Computed values

Calculations on CH2CHCHCH2 on tetragonal MoSi2(112) with Si termination with rev-vdW-DF2 yield a minimum adsorbate–surface C–Si distance of 1.96 Å and a length of the longest C-C bond within the adsorbed species of 1.48 Å.
Calculations on CH3CH(CH2)NC(CH3)NCH(CH3)CH3 adsorbed on Co/Si-terminated CoSi(100) with rev-vdW-DF2 yield a minimum adsorbate–surface C–Si distance of 1.93 Å, a minimum adsorbate–surface N–Co distance of 1.96 Å, a minimum adsorbate–surface N–Si distance of 1.83 Å, a length of the longest C-C bond within the adsorbed species of 1.53 Å and a maximum C-N bond length within the adsorbate of 1.49 Å.
With rev-vdW-DF2, we obtain for HCO adsorbed on Si-terminated tetragonal WSi2(112) a minimum adsorbate–surface C–Si distance of 1.90 Å, a minimum adsorbate–surface O–Si distance of 1.73 Å, an intramolecular C–H bond length of the adsorbed species of 1.11 Å and an intramolecular C–O bond length of the adsorbed species of 1.40 Å.
Calculations on CH2CHNCH2 adsorbed on the Si-terminated NiSi2(111) surface with rev-vdW-DF2 yield a minimum adsorbate–surface C–Si distance of 1.95 Å, a maximum C-H bond length within the adsorbate of 1.11 Å, a C–C bond length in the adsorbate of 1.48 Å and a maximum C-N bond length within the adsorbate of 1.43 Å.